Calculated properties

| formula | symmetry | system | theory | remark | result |
|---|---|---|---|---|---|
| w-GaN:Lu with Lu at 16.7% of cation sites | - | (0001) film, ε_xx = ε_yy = +3%, single SQS cell (Ga40Lu8N48) | r2SCAN meta-GGA | the same calculation in r2SCAN+rVV10 missed its lab check | basal-plane high-frequency permittivity ε_∞,11, 3 ∥ c 5.85; electronic dielectric constant along [0001] 5.86 |
| Ru(0001) with a quarter monolayer of atomic oxygen adsorbed at hcp hollows in a (2×2) arrangement | - | surface O atom (bonded to 3 Ru, and to Hf of the adsorbate; 0.2 Å above the adsorbate-free surface's top heavy atom) beside the adsorbed product of the step Hf(NMe2)4 → Hf(NMe2)3* + NMe2*, θ = 0.99 nm⁻² | r²SCAN+rVV10 | the product may have lower forms | distance from O to its nearest bonded Ru neighbour 2.08 Å; maximum O–Ru bond length 2.10 Å; O–Hf(ads) bond length 2.12 Å |
| H + Co system (two neutral atoms in free space) | - | pair energy minus the sum of the isolated-atom energies, lowest state found | scalar-relativistic MP2 | not checked against measurements | E_int at R = 0.05 Å 5398.0 eV; E_int at R = 0.07 Å 3411.9 eV; E_int at R = 0.1 Å 2017.3 eV; E_int at R = 0.125 Å 1422.1 eV; E_int at R = 0.15 Å 1053.3 eV; E_int at R = 0.2 Å 627.5 eV |
| CH3CCH* → CH2CCH* + H* on Mo(110) | - | - | harmonic transition-state theory on RPBE//rev-vdW-DF2 | - | log10 k_fwd (s⁻¹) at 200 °C 6.0; log10 k_fwd (s⁻¹) at 300 °C 7.2; log10 k_fwd (s⁻¹) at 400 °C 8.1; log10(k_rev/s⁻¹) at 300 °C, per site at unit coverages 8.2; base-10 logarithm of the reactive sticking coefficient at 300 °C 0.0 |
| aluminum nitride (AlN) | P63mc, hexagonal | nitrogen recoil atom, wurtzite phase, primary knock-on atom with 4 Al nearest neighbors, 192-atom simulation cell, T = 0 K, initial velocity along [-0.37 1 -0.63 0.32], 20° from the vector to a nearest neighbor, aimed 0.7 Å wide of the Al atom 1.8 Å ahead, one 39.1 eV recoil event | r²SCAN molecular dynamics | - | potential energy increase ΔU with respect to the ideal lattice after 26.28 fs 20.33 eV; potential energy increase ΔU with respect to the ideal lattice after 38.49 fs 26.14 eV; potential energy increase ΔU with respect to the ideal lattice after 58.23 fs 29.71 eV; potential energy increase ΔU with respect to the ideal lattice after 88.74 fs 24.72 eV; potential energy increase ΔU with respect to the ideal lattice after 129.55 fs 22.81 eV; potential energy increase ΔU with respect to the ideal lattice after 196.36 fs 18.74 eV |
| 5-layer stack of WSe2 in AbA BcB CbC BcB CbC stacking | - | stacking order: bottom → top, anions: uppercase | optB86b-vdW | not checked against measurements | valence band edge referenced to the upper vacuum level -5.057 eV; energy of the conduction band bottom with the top-side vacuum level set to zero -3.999 eV |
| Ta | Im-3m | step along [1-10] on the (110) surface, unreconstructed, one layer high, from the vicinal (3 3 -2) surface with terraces 4.9 Å wide | LDA on rescaled PBEsol geometries | the same calculation in r2SCAN+rVV10 missed its lab check | energy to form one repeat length of step edge 928 meV; step formation energy β per unit length 201.3 meV/Å |
| (Zn, Hf)-codoped w-GaN with Zn on 12.5% and Hf on 12.5% of cation sites | - | fully relaxed, one Ga36Zn6Hf6N48 SQS, uniform switching through the layered hexagonal (P6_3/mmc) structure | DFT (PBEsol) | not checked against measurements | polarisation switching barrier 295.9 meV per formula unit; energy offset of the reversed-polarization state from the starting state, without dopant migration -3.4 meV per formula unit; P_sp (half the switching charge along c) 124.8 μC/cm2 |
| the gas-phase reaction ScFCl2 → ScCl2 + F | - | - | a collision-limit estimate on CCSD(T)//PBE0-D3(BJ) | not checked against measurements | log10 of an upper bound on the high-pressure rate constant in s⁻¹ at 200 °C -55.5; log10 of an upper bound on the high-pressure rate constant in s⁻¹ at 300 °C -42.9; log10 of an upper bound on the high-pressure rate constant in s⁻¹ at 400 °C -34.0 |
| gas-phase DEA pathway of SeCl(NH2) with SeCl⁻ as the ionic fragment and NH2 as the neutral fragment | - | - | r²SCAN-D4//ωB97X-D3(BJ) | not checked against measurements | thermochemical threshold E_th(0 K) 0.16 eV |
| pristine Cu(111) | - | methoxo(methyl)bis(methylcyclopentadienyl)hafnium adsorbed on a full inhibitor layer of ethanol (bound by EtOH → C2H5O* + ½ H2; 4.7 per nm²), 1.48 nm² surface unit cell, gas-phase pressure of 10 Pa | transition-state theory on r²SCAN+rVV10 | not checked against measurements; with estimated vibrations | log10(θ) at adsorption-desorption equilibrium for the intact molecule, 250 °C, reactions ignored -9.6 |
| SiH4 adsorbed on Si-CH3-terminated a-SiO2 (4.1 Si-CH3 nm⁻²) | - | molecular adsorbate, areal density 0.69 nm⁻² | ωB97M-V//r²SCAN+rVV10 | not checked against measurements; one small patch, and a learned potential made the glass | E_ads (negative for stable adsorption) -0.34 eV |